cubic Cu [Fm-3m], pair of substitutional tungsten (replacing copper) and interstitial hydrogen atoms, 108-site supercell, 4.04 Å apart, sharing 1 host neighbour, H beside 6 Cu by RPBE on rescaled r²SCAN geometries (remark: not checked against measurements) => binding energy (positive if they attract) 0.062 eV